Calculated properties

According to rev-vdW-DF2, the reaction Rh(EtCp)(CO)2* → Rh(cyclo[C(CHCH3)CHCHCHCH])(CO)2* + H* on Rh(111) precovered with 10.2 O per nm² (1.57 nm² of surface per periodic cell) (remark: this method missed its lab check on clean surfaces' barriers; the barrier may be far too high, as the path may not begin at the reactant's lowest pose) has an energy barrier for the surface reaction from the adsorbed initial state of 1.47 eV, an energy of the activated complex relative to the reactant in the gas phase of -0.96 eV and a transition-state destabilisation relative to the clean surface, both energies referenced to the gas (positive = less stable) of 1.88 eV.

According to optB88-vdW//rev-vdW-DF2, the reaction Ir(hfac)(CO)2* → Ir(CO)2* + hfac* on Ir(211) precovered with 2.2 Si per nm² (1.82 nm² cell, hfac: hexafluoroacetylacetonate) (remark: the same calculation in rev-vdW-DF2 missed its lab check on clean surfaces' barriers; the barrier may be too high, as the path starts above the reactants' lowest state; the saddle has no imaginary mode on a rigid slab) has an energy barrier for the surface reaction from the adsorbed initial state of 0.75 eV and an energy of the activated complex relative to the reactant in the gas phase of -2.65 eV.